Simulation summary

the reaction IrF6* + H* → IrF5* + HF* on Ir(211) precovered with 5.5 H per nm², 1.09 nm² cell
functional: rev-vdW-DF2
remark: this method missed its lab check on clean surfaces' barriers; only an estimate, as no saddle converged; it binds differently on the clean surface; the clean surface's value is doubtful
change in apparent activation energy relative to the clean surface, both measured from the gas phase: 0.93 eV

hydroxylated monoclinic HfO2(-111), with 2.3 terminal OH and 2.3 bridging OH per nm², surface O atom (bonded to H and Hf, and to Si of the adsorbate; donating an H bond to Br; 0.1 Å above the adsorbate-free surface's top heavy atom) beside reacted SiBr4 (split into Br3Si (on Hf and O) and Br (on Hf)), coverage 0.76 per nm²
functional: r2SCAN on r2SCAN+rVV10 geometries
remark: other products may be lower
ground-state Bader charge of O: -1.47 e
O Bader charge (core-hole state, incl. hole charge): -0.92 e